Computed values

r2SCAN ΔSCF on r2SCAN+rVV10 geometries gives a surface Al atom (bonded to 5 O, and to F of the adsorbate; 1.3 Å below the adsorbate-free surface's top heavy atom) beside reacted PF5 (split into F4HOP (with OH from the slab, with no bond to the surface) and F (on Al)) on hydroxylated α-Al2O3(0001), with 15.3 bridging OH per nm² (coverage 0.73 per nm²) (remark: its lab check passed, but had no case like this; its calibration, in a metal, may not carry over; other products may be lower) an E_B(Al 2p3/2) (adsorbate-free surface E_vac = 0, calibrated to one experimental line) of 78.05 eV.
r2SCAN ΔSCF on r2SCAN+rVV10 geometries gives a surface Al atom (bonded to 6 Ni and 4 Al, and to C of the adsorbate; 0.1 Å above the adsorbate-free surface's top heavy atom; one of 2 alike) beside intact adsorbed thiophene on bare, unpassivated (110) NiAl (coverage = 1.08/nm2) (remark: its lab check passed, but had no case like this; its calibration, in a metal, may not carry over) an Al 2p3/2 core-level binding energy relative to E_F (calibrated against one experimental peak) of 72.48 eV.